{"compound": "As dangling bond backed by one As atom, one Ga atom and one In atom near the Al2O3 interface with the As-terminated (001) face of In0.5Ga0.5As", "system": "1.4 Å into the In0.5Ga0.5As from interface 2, the lower As-terminated (001) face of In0.5Ga0.5As against Al2O3, total charge 0, reaction: As-H + H′2 → As-H′ + HH′", "method": "HISS", "remark": "one path at one site in one model; an end point may not be fully relaxed; more than one step, with one saddle converged; not checked against measurements", "relative energy of the transition structure (zero: neutral passivated defect alone + gaseous H2) [eV]": 1.20}